Within DD-PBE0 on HSE06 geometries, the Co_Ga defect in gallium mononitride (charge -1, spin 3/2, about C3v symmetry, nucleus: Ga with 4 N at 1.91 to 1.97 Å, 3.17 Å from the atom with the most spin, mean of 3 alike) is found to have a ⁶⁹Ga quadrupole coupling constant of -13.1 MHz and an atomic spin population (Voronoi partitioning) of 0.004 electrons. Within DD-PBE0 on HSE06 geometries, the C_O–N_O pair in monoclinic gallia (charge 0, spin 1/2, on the O site with 3 Ga at a mean 1.87 Å and the O site with 3 Ga at a mean 1.87 Å, about Cs symmetry, nucleus: Ga with 3 O at 1.83 to 1.86 Å and 1 C at 2.05 Å, 2.05 Å from the atom with the most spin, mean of 2 alike) (remark: this charge is never the stable one) is found to have a ⁶⁹Ga quadrupole coupling constant of -23.3 MHz and an atomic spin population (Voronoi partitioning) of 0.076 electrons.